Calculated properties

| formula | case | functional | remark | result |
|---|---|---|---|---|
| Me-amd ligand loss from AlH2(Me-amd)* to give AlH2* and Me-amd* on the (111) surface of copper | Me-amd: N,N'-dimethylacetamidinate | harmonic transition-state theory on r²SCAN+rVV10//rev-vdW-DF2 | the same calculation in rev-vdW-DF2 missed its lab check on barriers; DFT didn't follow the whole path | log10 of the forward rate constant in s⁻¹ at 200 °C 6.9; log10 of the forward rate constant in s⁻¹ at 300 °C 8.0; log10 of the forward rate constant in s⁻¹ at 400 °C 8.8; log10 of the reaction probability per gas-surface collision at 300 °C 0.0 |
| ZrBr2* → ZrBr* + Br* step on Al-terminated D0₂₃-ZrAl3(110) | - | harmonic transition-state theory on RPBE//rev-vdW-DF2 | the saddle has no imaginary mode on a rigid slab | log10 of the forward rate constant in s⁻¹ at 200 °C 6.6; log10 of the forward rate constant in s⁻¹ at 300 °C 7.5; log10 of the forward rate constant in s⁻¹ at 400 °C 8.2; log10 of the reverse rate coefficient in s⁻¹ per surface site at 300 °C, for unit coverages of the reacting species 7.5 |
| reaction NiCp(NO)* → Ni(Cp)* + NO* on Al/Ni-terminated NiAl(110) precovered with 6.4 CH3 per nm² | slab cell with a surface area of 0.94 nm² | harmonic transition-state theory on r²SCAN+rVV10//rev-vdW-DF2 | the same calculation in rev-vdW-DF2 missed its lab check on clean surfaces' barriers; the saddle has no imaginary mode on a rigid slab; may be too fast, as any rise to the separated fragments isn't counted | log10 of the forward rate constant in s⁻¹ at 200 °C 4.3; log10 of the forward rate constant in s⁻¹ at 300 °C 5.8; log10 of the forward rate constant in s⁻¹ at 400 °C 6.9; log10 of the unblocked reaction probability per gas-surface encounter at 300 °C (no blocking by the layer) 0.0 |
| reaction Ru(PhEt)(chd)* → Ru(chd)* + PhEt* on Ru(10-15) precovered with 5.9 NH per nm² | 1.69 nm² cell, PhEt: ethylbenzene, chd: 1,3-cyclohexadiene | harmonic transition-state theory on RPBE//rev-vdW-DF2 | a bond is so stretched that an adsorbate may be little more than its pieces; the layer rearranges into a higher form than its reference, and a lower one may exist; an adsorbate's ring lies on the surface, and has nearly left its metal; it may split as it lands; the search may have missed a lower arrangement of the layer; may be too fast, as any rise to the separated fragments isn't counted; the reactant is unbound in this method, so this means little | log10 of the forward rate constant in s⁻¹ at 200 °C 8.6; log10 of the forward rate constant in s⁻¹ at 300 °C 9.4; log10 of the forward rate constant in s⁻¹ at 400 °C 9.9 |